Relaxed structures from a DFT study of the reaction Si-C + H2S → Si-SH + H-C of one molecule with one Si-C bond in amorphous silicon oxycarbide with 9% C and no H (modelled as Si42C10O64)

They can include metastable forms, forms that only their symmetry keeps from distorting, and reference structures, such as a clean host or a free molecule. Many lattices were held, and may come from another functional. Learned potentials proposed many of the starting structures, and made any amorphous part.

A cell of the film with the gas or its products, at a minimum along the reaction's path (10 C, 2 H, 64 O, 1 S and 42 Si atoms), relaxed in r2SCAN+rVV10:
119
Lattice="12.1767 0.158 0.2167 0.1586 11.6059 -0.4266 0.2166 -0.4225 12.1184" pbc="T T T"
Si 0.761 10.434 -0.324
Si 2.326 4.028 0.084
O 7.132 9.494 0.13
Si 4.425 5.995 0.231
C 3.667 2.773 0.515
C 4.849 7.819 0.478
Si 3.056 8.57 0.602
Si 11.884 4.809 0.795
Si 5.4 3.269 0.88
O 3.428 0.12 0.981
O 6.395 1.958 1.01
O 10.701 5.875 0.976
C 11.341 3.027 1.087
C 1.639 7.422 1.069
Si 9.393 2.847 1.18
O 0.479 10.07 1.229
C 8.285 4.48 1.343
C 1.24 4.508 1.641
Si 7.665 9.868 1.584
O 7.524 11.432 1.64
Si 3.102 1.515 1.744
O 3.753 5.723 1.779
O 3.101 9.614 1.844
Si 0.521 8.62 1.946
Si 9.496 5.641 1.978
O 9.214 9.647 1.974
O 1.536 1.717 2.149
Si 2.174 6.029 2.235
O 11.242 8.109 2.192
Si 7.24 1.377 2.305
Si 0.471 2.94 2.346
Si 5.691 7.73 2.256
O 8.728 2.029 2.444
O 5.654 3.862 2.404
O 8.886 7.062 2.373
O 6.346 6.287 2.53
O 6.852 8.837 2.518
Si 6.955 4.783 2.675
Si 9.768 8.363 2.747
O 5.188 10.838 2.937
O 3.888 1.557 3.165
Si 4.016 9.731 3.153
O 10.15 4.898 3.281
O 4.59 8.219 3.369
O 0.901 8.83 3.51
O 6.444 1.487 3.728
O 1.966 6.502 3.809
Si 5.036 0.747 3.984
O 12.168 3.073 4.122
O 7.662 4.541 4.126
O 3.11 10.3 4.332
O 9.741 8.43 4.356
H 4.029 3.857 4.523
Si 9.223 4.606 4.597
Si 1.087 7.662 4.619
O 9.779 3.224 5.238
O 11.849 7.121 5.223
Si 11.369 2.965 5.539
O 9.472 5.923 5.5
Si 10.256 7.354 5.454
Si 3.432 11.384 5.495
O 4.66 0.543 5.56
S 4.498 4.187 5.737
O 2.109 0.895 5.914
O 1.658 8.414 5.955
O 11.712 1.57 6.309
H 3.348 3.839 6.339
O 11.752 4.128 6.611
O 3.298 10.443 6.822
Si 0.832 0.863 6.919
O 9.91 8.015 6.867
O 0.764 10.887 6.896
Si 1.858 9.655 7.011
Si 11.098 4.525 8.055
O 1.287 1.823 8.152
O 9.547 4.007 8.198
O 11.248 6.13 8.16
Si 10.288 7.417 8.308
O 1.806 9.041 8.498
O 2.313 4.332 8.754
O 10.991 8.684 9.019
O 7.002 3.333 9.08
O 4.911 4.908 9.118
O 8.985 6.882 9.114
Si 1.28 3.105 9.182
O 11.943 3.839 9.245
O 3.314 6.959 9.175
Si 8.616 3.254 9.298
O 9.095 1.702 9.406
Si 3.388 5.336 9.497
Si 2.269 8.117 9.724
O 4.607 2.451 9.916
Si 5.66 3.71 9.93
O 9.838 10.929 10.033
O 6.833 7.839 10.178
Si 10.525 9.487 10.339
O 1.1 7.157 10.354
O 3.565 0.132 10.542
Si 8.372 7.397 10.515
Si 9.845 0.925 10.613
O 11.429 1.295 10.615
O 8.818 3.967 10.74
Si 3.511 1.716 10.881
C 1.766 2.451 10.87
O 9.45 8.503 11.045
O 5.259 9.807 10.961
C 2.619 9.196 11.235
O 11.84 9.701 11.217
Si 3.855 10.557 11.22
O 0.469 4.926 11.321
C 3.136 5.19 11.324
Si 6.071 8.503 11.454
Si 0.323 1.454 11.589
Si 1.531 6.149 11.558
C 6.015 4.251 11.745
O 8.193 6.268 11.669
Si 7.864 4.679 11.862
O 9.239 1.473 12.017
O 0.918 0.01 12.062

A cell of the film with the gas or its products, at a minimum along the reaction's path (10 C, 2 H, 64 O, 1 S and 42 Si atoms), relaxed in r2SCAN+rVV10:
119
Lattice="12.1767 0.158 0.2167 0.1586 11.6059 -0.4266 0.2166 -0.4225 12.1184" pbc="T T T"
Si 0.768 10.441 -0.32
Si 2.334 4.034 0.091
O 7.124 9.539 0.129
Si 4.432 6.002 0.237
C 3.677 2.778 0.521
C 4.86 7.827 0.48
Si 3.065 8.578 0.605
Si 11.892 4.813 0.803
Si 5.408 3.272 0.896
O 3.437 0.122 0.976
O 6.404 1.961 1.032
O 10.707 5.878 0.985
C 11.352 3.033 1.096
C 1.647 7.432 1.073
Si 9.406 2.853 1.193
O 0.488 10.079 1.234
C 8.294 4.483 1.356
C 1.248 4.516 1.65
Si 7.675 9.877 1.584
Si 3.109 1.515 1.745
O 7.545 11.44 1.681
O 3.762 5.735 1.789
O 3.118 9.619 1.851
Si 9.506 5.642 1.992
Si 0.528 8.63 1.951
O 9.225 9.643 1.961
O 1.547 1.722 2.155
Si 2.18 6.04 2.239
O 11.252 8.112 2.198
Si 7.253 1.386 2.327
Si 5.705 7.73 2.252
Si 0.485 2.946 2.359
O 5.66 3.867 2.423
O 8.897 7.062 2.391
O 8.74 2.04 2.462
O 6.356 6.288 2.533
O 6.868 8.834 2.51
Si 6.965 4.786 2.686
Si 9.777 8.368 2.751
O 5.213 10.826 2.959
O 3.906 1.54 3.157
Si 4.033 9.724 3.16
O 10.159 4.898 3.292
O 4.608 8.213 3.374
O 0.902 8.851 3.515
O 6.449 1.496 3.749
O 1.983 6.536 3.808
Si 5.046 0.739 3.983
O 12.156 3.066 4.122
O 7.67 4.546 4.14
H 4.091 4.211 4.34
O 3.13 10.292 4.342
O 9.749 8.446 4.361
Si 9.232 4.613 4.609
Si 1.091 7.682 4.623
O 11.856 7.132 5.222
O 9.783 3.234 5.257
S 3.323 4.271 5.443
Si 11.379 2.975 5.549
O 9.477 5.938 5.502
Si 10.264 7.367 5.457
Si 3.433 11.385 5.5
O 4.652 0.571 5.564
O 2.104 0.884 5.914
H 3.837 3.127 5.926
O 1.659 8.431 5.961
O 11.716 1.583 6.326
O 11.755 4.143 6.617
O 3.304 10.451 6.831
Si 0.836 0.871 6.929
O 9.922 8.023 6.874
O 0.766 10.897 6.915
Si 1.86 9.666 7.023
Si 11.11 4.534 8.063
O 1.305 1.828 8.159
O 9.557 4.018 8.213
O 11.259 6.139 8.172
Si 10.298 7.424 8.316
O 1.812 9.047 8.506
O 2.327 4.336 8.765
O 10.994 8.693 9.029
O 7.014 3.341 9.095
O 4.93 4.921 9.141
O 8.995 6.886 9.122
Si 1.293 3.112 9.187
O 3.322 6.965 9.18
Si 8.628 3.264 9.314
O 11.955 3.844 9.251
O 9.103 1.71 9.421
Si 3.4 5.342 9.501
Si 2.275 8.119 9.729
O 4.619 2.458 9.923
Si 5.672 3.718 9.947
O 9.841 10.936 10.046
O 6.845 7.845 10.187
O 1.106 7.161 10.358
Si 10.528 9.494 10.35
O 3.569 0.141 10.54
Si 8.382 7.399 10.523
Si 9.853 0.931 10.626
O 11.436 1.3 10.625
O 8.829 3.976 10.756
Si 3.52 1.725 10.886
C 1.775 2.458 10.877
O 5.256 9.806 10.943
O 9.453 8.509 11.057
C 2.623 9.201 11.239
O 11.844 9.708 11.226
Si 3.858 10.562 11.214
O 0.476 4.932 11.329
C 3.144 5.197 11.331
Si 6.077 8.516 11.453
Si 0.332 1.462 11.597
Si 1.539 6.154 11.563
O 8.2 6.276 11.682
C 6.025 4.254 11.762
Si 7.874 4.686 11.877
O 9.248 1.477 12.032
O 0.929 0.016 12.065

A cell of the film after the reaction (10 C, 2 H, 64 O, 1 S and 42 Si atoms), relaxed in r2SCAN+rVV10:
119
Lattice="12.1767 0.158 0.2167 0.1586 11.6059 -0.4266 0.2166 -0.4225 12.1184" pbc="T T T"
Si 0.898 10.454 -0.336
Si 2.499 4.096 0.028
O 7.191 9.731 0.125
Si 4.571 6.067 0.201
C 4.984 7.899 0.433
C 3.745 2.769 0.53
Si 3.192 8.648 0.575
O 3.533 0.127 0.908
Si 5.474 3.275 0.934
Si 12.105 4.756 1.035
C 1.769 7.533 1.049
O 6.468 1.963 1.117
O 0.646 10.173 1.241
Si 9.485 2.849 1.336
C 11.494 2.99 1.315
C 8.407 4.5 1.439
O 10.972 5.823 1.388
C 1.589 4.666 1.553
Si 7.742 9.934 1.609
Si 3.126 1.473 1.725
O 3.959 5.897 1.784
O 3.262 9.674 1.834
Si 0.624 8.707 1.929
O 9.284 9.631 1.948
O 7.627 11.476 1.883
O 11.337 8.224 2.113
O 1.536 1.519 2.171
Si 9.636 5.575 2.192
Si 2.379 6.205 2.198
Si 5.774 7.755 2.22
H 1.867 3.955 2.325
O 5.712 3.91 2.439
Si 7.278 1.425 2.456
O 6.473 6.335 2.489
O 9.047 7.026 2.512
O 6.933 8.856 2.48
O 8.759 2.085 2.599
Si 7.012 4.825 2.724
Si 0.3 2.41 2.805
Si 9.884 8.388 2.751
O 3.905 1.529 3.139
O 5.286 10.864 3.082
Si 4.119 9.741 3.186
O 4.691 8.227 3.363
O 10.145 4.726 3.503
O 0.934 8.892 3.512
O 6.421 1.567 3.848
O 2.104 6.626 3.782
Si 5.021 0.794 4.054
O 11.385 2.107 4.158
O 7.611 4.629 4.227
S 1.538 3.458 4.334
O 3.151 10.259 4.34
H 0.795 4.576 4.388
O 9.892 8.487 4.367
Si 1.136 7.71 4.598
Si 9.14 4.59 4.787
O 11.926 7.068 5.154
O 9.479 3.18 5.517
Si 10.341 7.369 5.457
Si 3.312 11.392 5.486
O 4.485 0.671 5.595
O 9.478 5.978 5.566
Si 11.038 2.658 5.693
O 1.851 0.744 5.877
O 1.634 8.439 5.972
O 11.601 3.965 6.549
O 11.459 1.433 6.684
O 3.242 10.476 6.834
O 10.074 8.059 6.878
Si 0.723 0.791 7.058
Si 1.836 9.645 7.068
O 0.7 10.83 7.092
Si 11.15 4.485 8.03
O 11.332 6.096 8.071
O 1.361 1.786 8.185
O 9.615 3.996 8.309
Si 10.418 7.409 8.308
O 1.852 8.987 8.524
O 2.453 4.312 8.758
O 7.111 3.326 9.15
O 5.051 4.93 9.136
O 9.127 6.87 9.138
O 3.414 6.96 9.133
O 11.106 8.658 9.067
Si 1.388 3.106 9.175
O 12.077 3.882 9.203
Si 8.712 3.234 9.409
O 9.164 1.679 9.543
Si 3.514 5.347 9.48
Si 2.361 8.081 9.732
O 4.706 2.49 9.951
Si 5.772 3.735 9.978
O 10.019 10.945 10.133
O 7.002 7.886 10.209
O 1.201 7.109 10.358
Si 10.655 9.47 10.391
O 3.639 0.167 10.481
Si 8.516 7.387 10.539
Si 9.956 0.943 10.748
O 11.504 1.436 10.736
O 8.929 3.942 10.848
O 5.356 9.839 10.833
Si 3.601 1.735 10.886
C 1.868 2.501 10.887
O 9.559 8.506 11.094
Si 3.956 10.577 11.136
C 2.734 9.212 11.2
C 3.272 5.246 11.3
O 11.976 9.64 11.268
Si 6.206 8.604 11.43
O 0.527 4.929 11.501
Si 1.622 6.146 11.598
Si 0.452 1.505 11.68
O 8.321 6.276 11.707
C 6.129 4.27 11.793
O 1.042 0.019 11.986
Si 7.988 4.693 11.95
O 9.367 1.447 12.18
